## boron nitride (BN), N PKA, hexagonal BN structure, bonded to 3 B, 192-atom cell at 0 K, at r2SCAN+rVV10's lattice, kicked along [0.16 -1 0.84 0.47], 60° from pointing at a bonded neighbour, on a line that passes 1.0 Å from the N atom 4.2 Å ahead, one trajectory after a recoil of 24.8 eV
HSE06 on r2SCAN geometries results
remark: not checked against measurements
highest potential energy of any trajectory frame, referenced to the ideal crystal: 19.81 eV